DFT results

Task: estimate the rev-vdW-DF2 result for Al(CH3)2 on NiAl(110) (Al/Ni termination) precovered by N,N′-diisopropylacetamidinate at 1.2 per nm² (1.64 nm² cell, iPr-amd: N,N'-diisopropylacetamidinate).
Answer: shortest bond from adsorbate Al to surface Ni 2.53 Å, shortest bond from adsorbate Al to surface Al 2.90 Å, Al-C bond length within the adsorbate 2.00 Å and C-H bond length within the adsorbate 1.10 Å